Calculated properties

rhombohedral ZnCo3O7 (zinc cobalt oxide) in R-3 by r2SCAN+U -> ⟨V_Bader⟩(Zn) 10.5 Å3, ⟨V_Bader⟩(Co) 6.7 Å3, ⟨V_Bader⟩(O) 11.6 Å3
orthorhombic La2PdSi3 (lanthanum palladium silicide) in Fmmm by r²SCAN -> ⟨V_Bader⟩(La) 22.4 Å3, ⟨V_Bader⟩(Pd) 23.6 Å3, ⟨V_Bader⟩(Si) 21.4 Å3